OS₂Y₂ (P2₁/c); r2SCAN; formation enthalpy -2.96 eV atom⁻¹
F₅TeTl (Pnma); r2SCAN+rVV10; ρ 6.08 g cm⁻³; energy relative to the most stable decomposition products -86 meV per atom; atomisation energy per atom 3.58 eV atom⁻¹
CoMnSi₄ (I4/m), (121) face; r2SCAN; E_surf 1.50 J/m2
AgGaSeS (Cc); derived from AMSET without the carriers' screening of phonons (r2SCAN's bands fitted to HSE06's, with spin-orbit coupling), and from the phonons' Boltzmann equation (r2SCAN); ZT at optimal n-type doping (T = 300 K, calculated κ_L) 0.115
NaO₆Se₂Y (Pna2₁); r2SCAN; r2SCAN high-frequency relative permittivity 3.26
AlCuTe₄Zn₂ (I4̄2m); r2SCAN; r2SCAN electron-phonon coupling constant λ at a doping of 0.1 holes per atom 0.25; r2SCAN logarithmically averaged phonon energy ħω_log at a doping of 0.1 holes per atom 9.3 meV; T_c (anisotropic, r2SCAN, 0.1 holes/atom) 0.0 K; superconducting T_c at 0.1 holes/atom (r2SCAN) 0.0 K
Co₂NZr₄ (Fd3̄m); r2SCAN, from the Fermi surface; direction-averaged plasma frequency 1.04 eV
Pt₃Si₂ (Cmcm); r2SCAN; ratio of the second-largest to the largest principal plasma energy 0.66; solar absorptivity of a planar surface 43 %; T_vis (daylight, 10 nm thick film) 31 %; −ε′/ε″ (633 nm) 0.10; reflectance at 633 nm 54 %; polarization-dependent reflectance difference (633 nm) 23 points